DFT results

With rev-vdW-DF2, we obtain for the band of the Hf-O stretch of OH bonded to Hf (mixed with the bend of OH bonded to Hf; the higher in wavenumber of 2 such; one mode per cell) at the reacting site before the step Hf-O-H* + HfCl4 → Hf-O-HfCl3* + HCl (earlier: HfCl4 binds at O-H and loses Cl as HCl, then H2O replaces the grafted group's Cl with OH, releasing HCl (three times)) on (101) surface of α-cristobalite SiO₂ with 4.9 Q³ silanols/nm² (1.6 nm² cell) a d_avg of the bonds involved in the stretching mode of 1.998 Å.